Computed values

ZrPtPb (space group F-43m) by PBEsol → C44 63.02 GPa, Poisson's ratio from the Hill-averaged bulk and shear moduli 0.313, v<sub>L</sub> (polycrystal) 4.149 km s⁻¹, transverse elastic wave velocity in the polycrystal 2.163 km s⁻¹, elastic Debye temperature θ<sub>D</sub> 256.8 K
BaSb (space group P-62m) by M05-2X → computed minimum vertical band gap 3.466 eV
Nb<sub>4</sub>Mo (space group P-1) by r2SCAN → V/N 17 Å³ per atom
InAlN2 (space group P3m1), +1.5% uniaxial strain along [0001], other dimensions held by DSH → computed minimum vertical band gap 1.712 eV; vs experiment: Al0.5In0.5N (alloy, wurtzite, P63mc): optical gap 2.56 eV (film, sputtered on sapphire, degenerate n-type 10^20-10^21 cm-3, Burstein-Moss shifted)
MnPd2Ga (space group Fm-3m) by HSEsol → computed bandgap energy 0.0 eV
thallium(I) sulfide (space group P-3m1) by optB86b-vdW (remark: doubtful: it relaxed to a cell whose proportions differ from the given one's by over 8%) → min. optical phonon freq. at Γ (imag. as negative) 50.23 cm-1
Zn<sub>4</sub>HgSeTe<sub>4</sub> (space group I-4) by PBEsol+D3(BJ) → orientationally averaged effective hole mass (harmonic average) 0.136 mₑ
γ-TaNO, -4.5% uniaxial strain along [001], other dimensions held by r2SCAN → mean nearest-neighbour (NN) spacing 1.917 Å, min. Ta–1NN distance 1.858 Å, maximum first-shell bond length around tantalum 2.286 Å
Cs<sub>2</sub>NaZnF<sub>6</sub> (space group Fm-3m), at 8 GPa by SevenNet-l3i5 (machine-learned potential) → V/N 15 Å³ per atom
Ta4Pt (space group Fmmm) by MS1 → V/N 17 Å³ per atom
ZrSe<sub>2</sub>Br<sub>2</sub> (space group C2/m) by LDA → electron band mass 0.83 mₑ
CsRhF<sub>6</sub> (space group R-3) by r2SCAN → formation energy per atom -2.1 eV/atom
KMgSb (space group P4/nmm) by PET-OMat-S+D3(BJ) (machine-learned potential) → average lattice thermal conductivity at 300 K 3.745 W m-1 K-1, κ<sub>lat</sub> ⊥ c at 300 K 4.721 W m-1 K-1, phonon thermal conductivity along the c-axis at 300 K 1.794 W m-1 K-1, directionally averaged lattice thermal conductivity at 300 K without isotope scattering 3.821 W m-1 K-1
TaRhZn<sub>2</sub> (space group P4mm) by PBEsol → ⟨ρλ⟩ (orientational average) 28.59 10⁻¹⁶ Ω m², ρλ perpendicular to the c-axis 25.43 10⁻¹⁶ Ω m², bulk resistivity × MFP, c direction 38.05 10⁻¹⁶ Ω m², Poisson's ratio from the Hill-averaged bulk and shear moduli 0.322, v<sub>L</sub> (polycrystal) 4.543 km s⁻¹, transverse elastic wave velocity in the polycrystal 2.328 km s⁻¹
Sc3Al2AgSe8 (space group R3m) by SCAN+rVV10 → orientationally averaged effective hole mass (harmonic average) 0.447 mₑ, mixing energy relative to Sc<sub>5</sub>AgSe<sub>8</sub> and Al<sub>5</sub>AgSe<sub>8</sub> in the F-43m structure -2.200 meV per atom
ordered HfGa<sub>0.5</sub>Al<sub>1.5</sub> (space group R-3m) by PET-OMAD-S (machine-learned potential) → V/N 17 Å³ per atom
AlB<sub>4</sub>N<sub>5</sub> (space group I-4m2), -2.25% biaxial strain in the (001) plane by HSE06 → computed minimum vertical band gap 5.404 eV
rock-salt MgSe (space group Fm-3m) by r2SCAN → average lattice thermal conductivity at 300 K 11.65 W m-1 K-1, directionally averaged lattice thermal conductivity at 300 K without isotope scattering 12.05 W m-1 K-1
cubic lithium antimonide, +3.6% shear strain between [110] and [001] by RS-DDH → computed bandgap energy 1.1 eV; vs experiment: unstrained Li3Sb (β, Fm-3m): band gap 1.25 eV
Ge<sub>2</sub>Al<sub>3</sub>GaO<sub>8</sub> (space group P1) by MACE-MPA-0 (machine-learned potential) → V/N 15 Å³ per atom
cubic perovskite barium zirconate, -1% uniaxial strain along [001] by rigid-ion Morse (force field) → energy difference ΔE with respect to the unstrained lattice 1.663 meV per atom, uniaxial stress (+ tensile, − compressive) -3.672 GPa
Y2Pt2Ag (space group Immm) by PET-OMat-S (machine-learned potential) (remark: without LO-TO splitting) → highest phonon wavenumber at q = 0 (without LO–TO splitting) 187 cm-1
Co<sub>4</sub>Rh (space group I4/m), +2% biaxial strain in the (001) plane by PBEsol → computed bandgap energy 0.0 eV
SiAsN (space group P2<sub>1</sub>3) by rev-vdW-DF2 → orientationally averaged effective hole mass (harmonic average) 0.361 mₑ
Ta2Pd3RhAl2 (space group I4mm) by PET-OMAD-S (machine-learned potential) → V/N 15 Å³ per atom
Mg<sub>2</sub>BiS (space group R-3m) by AM05 → formation energy per atom -0.7 eV/atom
Zr<sub>3</sub>Ti<sub>2</sub>Zn (space group P4/mmm) by PBEsol → computed bandgap energy 0.0 eV
MgCd2ZnSe4 (space group R3m) by r2SCAN → min. optical phonon freq. at Γ (imag. as negative) 28.35 cm-1, one-third of the trace of the high-frequency dielectric tensor 5.880, directionally averaged long-wavelength refractive index 2.425
CdMg2S2Se (space group R3m) by r2SCAN (remark: without LO-TO splitting) → highest phonon wavenumber at q = 0 (without LO–TO splitting) 343 cm-1
TiW<sub>2</sub>Ga (space group P4/mmm) by r2SCAN → formation energy per atom -0.1 eV/atom
Rb<sub>2</sub>PdF<sub>5</sub> (space group P4/mmm), +2.4% biaxial strain in the (100) plane, other dimensions held by r2SCAN → min. optical phonon freq. at Γ (imag. as negative) 43.78 cm-1
niobium arsenide (space group I4<sub>1</sub>md) by N12 → min. optical phonon freq. at Γ (imag. as negative) 153.1 cm-1